DFT-PBEsol gives rhombohedral Cu₂MnTeO₆ in R3, rhombohedral (ε_biax = -0.75% in the (0001) plane) a mean atomic volume of 10.3 A^3/atom.

DFT (r2SCAN) predicts that CsMgIrCl6 in P312 has an elastic stiffness coefficient c33 of 27.93 GPa, an elastic stiffness coefficient c44 of 6.71 GPa, an isotropic Poisson ratio (VRH) of 0.307, a speed of sound (longitudinal, polycrystalline) of 3.094 km s⁻¹, an isotropic aggregate VS of 1.634 km s⁻¹ and an elastic Debye temperature θD of 174.7 K.